Calculated properties

surface reaction CH₃CH₂OH(ads) → CH₃CH₂O(ads) + H(ads) on Cp-covered Ru(0001) (1.9 Cp nm⁻²), periodic surface cell of 1.59 square nanometres by r²SCAN+rVV10//rev-vdW-DF2 (remark: the same calculation in rev-vdW-DF2 missed its lab check on clean surfaces' barriers) => activation energy from the adsorbed reactant 0.57 eV, reverse reaction barrier with respect to separately adsorbed products 1.31 eV
O abstraction from HCOOH* to give CHOH* and O* on Mo(110) bearing 1.7 PhEt per nm², 1.75 nm² cell, PhEt: ethylbenzene by rev-vdW-DF2 (remark: this method missed its lab check on clean surfaces' barriers; the search may have missed a lower arrangement of the layer) => activation energy from the adsorbed reactant 0.53 eV, reverse reaction barrier with respect to separately adsorbed products 1.60 eV